[r²SCAN] amorphous InGaZnO4, O atom (neighbours Ga at 1.84 Å (which has 4 O), Zn at 2.00 Å (4 O), In at 2.09 Å (4 O); 2.84 Å from the defect) at an O vacancy (charge +1; the missing O was bonded to 2 In and 1 Ga; nearest metals In at 1.7 Å, Ga at 1.9 Å, In at 2.3 Å, Ga at 3.7 Å and Ga at 3.7 Å) (remark: a learned potential made the glass; this form is never the stable one in HSE06): s-orbital spin population in the atom's PAW sphere = 0.002 electrons, p-orbital spin population in the atom's PAW sphere = 0.043 electrons
[LAK on r²SCAN geometries] amorphous indium gallium oxide with an atomic In:Ga ratio of 1:2, Ga atom (neighbours O at 1.83, 1.86, 1.89 and 1.98 Å; H at 2.11 Å; nearest metal Ga at 3.08 Å; 2.11 Å from the defect) at interstitial H (charge 0; as H on metal; nearest metals Ga at 2.1 Å, Ga at 2.5 Å, In at 2.5 Å, Ga at 2.6 Å and Ga at 3.1 Å) (remark: a learned potential made the glass; this form is never the stable one in HSE06): s-orbital spin population in the atom's PAW sphere = -0.007 electrons, p-orbital spin population in the atom's PAW sphere = -0.005 electrons, on-site d spin population (PAW sphere) = 0.008 electrons
[HSE06 on r²SCAN geometries] amorphous In-Ga-Zn oxide (In:Ga:Zn = 1:2:1), Ga atom (neighbours O at 1.88, 1.92, 1.96, 1.97 and 1.98 Å; nearest metal Ga at 2.87 Å; 4.31 Å from the defect) at an O vacancy (charge +1; the missing O was bonded to 3 In; nearest metals In at 2.0 Å, In at 2.2 Å, In at 2.8 Å, Ga at 3.3 Å and Ga at 3.9 Å) (remark: a learned potential made the glass; this form is never the stable one in HSE06): s-orbital spin population in the atom's PAW sphere = 0.004 electrons, p-orbital spin population in the atom's PAW sphere = 0.000 electrons, on-site d spin population (PAW sphere) = 0.001 electrons
[LAK on r²SCAN geometries] Ga2O3 in the amorphous state, O atom (neighbours Ga at 1.89 Å (which has 4 O), Ga at 1.93 Å (4 O), Ga at 2.00 Å (5 O); 2.53 Å from the defect) at an O vacancy (charge +1; the missing O was bonded to 3 Ga; nearest metals Ga at 1.8 Å, Ga at 1.8 Å, Ga at 2.8 Å, Ga at 3.1 Å and Ga at 3.6 Å) (remark: a learned potential made the glass; this form is never the stable one in HSE06): s-orbital spin population in the atom's PAW sphere = 0.012 electrons, p-orbital spin population in the atom's PAW sphere = 0.086 electrons
[LAK on r²SCAN geometries] amorphous Ga-Zn oxide (Ga:Zn = 1:1), O atom (neighbours Ga at 1.84 Å (which has 3 O), Ga at 1.86 Å (4 O), Zn at 2.14 Å (4 O); 1.97 Å from the defect) at an O vacancy (charge +1; the missing O was bonded to 2 Ga and 1 Zn; nearest metals Ga at 1.5 Å, Ga at 2.0 Å, Zn at 2.1 Å, Ga at 3.3 Å and Ga at 3.4 Å) (remark: a learned potential made the glass; this form is never the stable one in HSE06): s-orbital spin population in the atom's PAW sphere = 0.004 electrons, p-orbital spin population in the atom's PAW sphere = 0.057 electrons
[LAK on r²SCAN geometries] amorphous phase of In-Ga-Zn-O with 1:3:2 cation stoichiometry, O atom (neighbours Ga at 1.88 Å (which has 3 O), Ga at 2.01 Å (4 O), Zn at 2.07 Å (5 O), In at 2.30 Å (5 O); 2.92 Å from the defect) at an O vacancy (charge +1; the missing O was bonded to 2 Ga and 1 Zn; nearest metals Ga at 1.7 Å, Ga at 1.8 Å, Zn at 2.0 Å, Ga at 2.7 Å and Zn at 3.4 Å) (remark: a learned potential made the glass; this form is never the stable one in HSE06): s-orbital spin population in the atom's PAW sphere = 0.006 electrons, p-orbital spin population in the atom's PAW sphere = 0.060 electrons
[LAK on r²SCAN geometries] amorphous Ga-Zn oxide (Ga:Zn = 5:1), Ga atom (neighbours O at 1.84, 1.86, 1.88 and 1.88 Å; nearest metal Ga at 3.08 Å; 4.24 Å from the defect) at an O vacancy (charge +1; the missing O was bonded to 3 Ga and 1 Zn; nearest metals Ga at 1.7 Å, Ga at 2.1 Å, Ga at 2.1 Å, Zn at 2.7 Å and Ga at 3.5 Å) (remark: a learned potential made the glass; this form is never the stable one in HSE06): s-orbital spin population in the atom's PAW sphere = 0.003 electrons, p-orbital spin population in the atom's PAW sphere = 0.003 electrons, on-site d spin population (PAW sphere) = 0.001 electrons